AlBN2 [Pmm2] / TPSS / electron effective mass 0.47 electron masses